orthorhombic As4 Sr3 [Fdd2, No. 43] / r2SCAN, static, by perturbation theory / static d for like polarisations in the best direction: 43.15 pm/V / powder's static d: 31.18 pm/V
monoclinic Al3 B1 N4 [Cm, No. 8] / r2SCAN, static, by perturbation theory / static d for like polarisations in the best direction: 2.70 pm/V / powder's static d: 1.53 pm/V